Q: What does MVS give for PdCu8 in I4/mmm (-1.2% uniaxial strain along [001]) (remark: doubtful: the k-mesh, or the interpolation on it, may be too coarse)?
A: The D(E) averaged from about 0.2 eV below to about 0.2 eV above EF is 0.286 states/eV per atom.

Task: estimate the r2SCAN+rVV10 result for trigonal MoV3S4Se4 in No. 156 (remark: doubtful).
Answer: ΔEf -0.88 eV/atom

Q: What does r2SCAN meta-GGA give for orthorhombic tantalum molybdenum oxide Ta2MoO8 in No. 35?
A: The atomic volume is 13.9 Å³ per atom.

Task: estimate the DFT (PBEsol) result for Ti5Ru6 in Immm (-1% biaxial strain in the (100) plane).
Answer: atomic volume 14.6 Å³ per atom

Task: estimate the r2SCAN meta-GGA result for monoclinic Ti-V-Pd compound TiVPd4 in No. 12.
Answer: D(E) averaged from about 0.2 eV below to about 0.2 eV above EF 0.858 states/eV per atom, GH 56.30 GPa, modulus of elasticity (Hill average) 153.9 GPa, Poisson's ratio νH in the Hill approximation 0.367, polycrystalline longitudinal sound velocity 5.190 km s⁻¹ and isotropic aggregate VS 2.379 km s⁻¹

Q: What does MACE-MPA-0 (machine-learned potential) give for tetragonal ruthenium nickel germanide Ru2NiGe2 in No. 107?
A: The atomic volume is 13.3 Å³ per atom.

Task: estimate the DFT (PBEsol) result for tetragonal Ti-Mn-Cu compound Ti4MnCu in No. 123.
Answer: atomic volume 14.4 Å³ per atom

Q: What does DFT (PBEsol) give for monoclinic Zr-Ta-V compound ZrTaV4 in No. 8?
A: The density ρ is 8.635 g cm⁻³, the average nearest-neighbor distance is 2.627 Å, the lattice parameter along the a axis is 10.13 Å, the cell length b is 10.10 Å, the c is 8.725 Å and the conventional unit-cell parameter β is 124.9 °.

Task: estimate the DFT (PBEsol) result for rhombohedral gadolinium yttrium phosphide GdYP2 in No. 166.
Answer: ΔEf -1.66 eV/atom

Task: estimate the r2SCAN meta-GGA result for rhombohedral Zr-Ta-Co-Ni compound ZrTaCoNi3 in No. 160.
Answer: D(E) averaged from about 0.4 eV below to about 0.4 eV above EF 1.038 states/eV per atom

Q: What does DFT (PBEsol) give for tetragonal Hf-Mn-Ni compound HfMn2Ni9 in No. 123 (+1.5% uniaxial strain along [100], other dimensions held)?
A: The D(E) averaged from about 0.4 eV below to about 0.4 eV above EF is 0.964 states/eV per atom, the spin polarization ratio near the Fermi energy is 13.97 %, the highest spin magnetic moment among all atomic sites is 3.204 μ_B, the energy difference ΔE with respect to the unstrained lattice is 2.159 meV/atom and the σ (uniaxial, tension positive) is 4.132 GPa.

Q: What does WC give for triclinic CsRbSb2O5 in No. 1 (remark: doubtful)?
A: The hole conductivity effective mass (directional harmonic mean) is 4.088 mₑ.